Computed values

Q: What does r2SCAN on HSE06 geometries give for Hf on In's site next to Mg on In's site in bixbyite In2O3 (space group Ia-3) (charge +1, spin 1/2, on the In site with 6 O at a mean 2.18 Å and the In site with 6 O at a mean 2.19 Å, about C1 symmetry, nucleus: O with 4 In at 2.13 to 2.32 Å, 2.66 Å from the atom with the most spin)?
A: The ¹⁷O NQCC is -2.09 MHz and the Voronoi spin population of the atom is 0.156 electrons.

Task: estimate the r2SCAN on HSE06 geometries result for S on O's site next to Zr on Si's site in alpha-quartz SiO2 (space group P3221) (charge +3, spin 1/2, about C1 symmetry, nucleus: O with 1 S at 1.58 Å and 1 Si at 1.74 Å, 1.58 Å from the atom with the most spin).
Answer: ¹⁷O NQCC -9.61 MHz and Voronoi spin population of the atom 0.174 electrons

Task: estimate the PBEsol on HSE06 geometries result for the Zn<sub>Al</sub>-V<sub>O</sub> associate in α-aluminum(III) oxide (space group R-3c) (charge 0, spin 1/2, about C1 symmetry, nucleus: O with 3 Al at 1.80 to 1.94 Å and 1 Zn at 2.17 Å, 2.17 Å from the atom with the most spin) (remark: the sign means little, as η is near 1).
Answer: ¹⁷O NQCC 2.53 MHz

Task: estimate the r2SCAN on HSE06 geometries result for the Au<sub>Zr</sub> defect in baddeleyite (zirconium(IV) oxide) (charge 0, spin 1/2, about C1 symmetry, nucleus: O with 1 Au at 1.98 Å and 2 Zr at 2.11 to 2.16 Å, 2.78 Å from the atom with the most spin) (remark: this charge is never the stable one).
Answer: ¹⁷O NQCC -7.19 MHz and Voronoi spin population of the atom 0.019 electrons

Q: What does DD-PBE0 on HSE06 geometries give for the Sc<sub>Mg</sub>-Sc<sub>Mg</sub> associate in rock-salt magnesium monoxide (charge 0, spin 1, about D2h symmetry, nucleus: O with 5 Mg at 2.07 to 2.12 Å and 1 Sc at 2.25 Å, 2.25 Å from the atom with the most spin, mean of 4 alike) (remark: the sign means little, as η is near 1)?
A: The ¹⁷O NQCC is 0.27 MHz.

Q: What does DD-PBE0 on HSE06 geometries give for the La<sub>Hf</sub>-Ta<sub>Hf</sub> associate in monoclinic hafnium(IV) oxide (space group P2<sub>1</sub>/c) (charge -1, spin 1/2, about C1 symmetry, nucleus: O with 1 Ta at 2.04 Å and 2 Hf at 2.08 to 2.13 Å, 2.04 Å from the atom with the most spin) (remark: the sign means little, as η is near 1)?
A: The ¹⁷O NQCC is -1.76 MHz.

Q: What does r2SCAN on HSE06 geometries give for the Ca<sub>Y</sub>-N<sub>O</sub> associate in cubic yttrium sesquioxide (charge -1, spin 1/2, on the Y site with 6 O at a mean 2.28 Å, about C1 symmetry, nucleus: O with 4 Y at 2.26 to 2.31 Å, 3.0 Å from the atom with the most spin) (remark: the sign means little, as η is near 1)?
A: The ¹⁷O NQCC is 0.67 MHz.

Task: estimate the r2SCAN on HSE06 geometries result for the Ga<sub>Hf</sub>-H<sub>i</sub> associate in hafnium zirconate (HfZrO<sub>4</sub>) (space group Pc) (polar orthorhombic phase, Hf and Zr in alternate (001) planes, charge +1, spin 1/2, about C1 symmetry, nucleus: O with 1 Hf at 2.02 Å, 1 Zr at 2.14 Å and 1 O at 2.27 Å, with the most spin) (remark: a lower, rearranged state exists).
Answer: ¹⁷O NQCC -8.89 MHz and Voronoi spin population of the atom 0.537 electrons

Task: estimate the r2SCAN on HSE06 geometries result for the Be<sub>Ga</sub>-Ti<sub>Ga</sub> associate in beta-gallium sesquioxide (charge +1, spin 1/2, on the Ga site with 4 O at a mean 1.84 Å and the Ga site with 6 O at a mean 2.00 Å, about Cs symmetry, nucleus: O with 1 Be at 1.92 Å and 2 Ga at 2.10 Å, with the most spin).
Answer: ¹⁷O NQCC -12.7 MHz and Voronoi spin population of the atom 0.839 electrons

Task: estimate the r2SCAN on HSE06 geometries result for the B<sub>Si</sub>-Y<sub>Hf</sub> associate in zircon-type hafnium(IV) silicate (charge -1, spin 1/2, about Cs symmetry, nucleus: O with 1 B at 1.48 Å, 1 Hf at 2.20 Å and 1 Y at 2.44 Å, with the most spin) (remark: the sign means little, as η is near 1).
Answer: ¹⁷O NQCC 8.51 MHz

Task: estimate the r2SCAN on HSE06 geometries result for Co on Ti's site in rutile TiO2 (space group P42/mnm) (charge +2, spin 3/2, about Cs symmetry, nucleus: O with 3 Ti at 1.91 to 2.01 Å, 4.36 Å from the atom with the most spin, mean of 2 alike) (remark: a lower, rearranged state exists).
Answer: ¹⁷O NQCC 1.33 MHz and Voronoi spin population of the atom 0.019 electrons

Task: estimate the r2SCAN on HSE06 geometries result for the Cr<sub>Ti</sub> defect in antiferrodistortive strontium titanium trioxide (charge 0, spin 1, about C1 symmetry, nucleus: O with 1 Ti at 1.89 Å, 1 Cr at 2.01 Å and 2 Sr at 2.65 to 2.67 Å, 2.01 Å from the atom with the most spin) (remark: some of the distortion may be the host's own).
Answer: ¹⁷O NQCC -2.13 MHz and Voronoi spin population of the atom 0.001 electrons